Calculated properties

Calculations on an ordered monolayer of the amine C6H7N (R-NH2 → RNH2*, R = phenyl) on clean Ir(111) (areal density 3.93 nm⁻², 2-molecule supercell) with BEEF-vdW on rev-vdW-DF2 geometries (remark: not checked against measurements; a thicker slab probably binds a little more strongly) yield a monolayer formation energy per molecule from the uncoated substrate and the vapor (negative values favorable) of -0.70 eV.